## EuCd2As2 (P-3m1), Ba substituting for Eu, 1 in 6
GGA-PBEsol results
lattice constant a: 4.434 angstrom
lattice parameter c: 7.173 angstrom
mean distance between the dopant and its 6 nearest neighbours: 3.179 angstrom
relative change in volume per atom: 2.001 %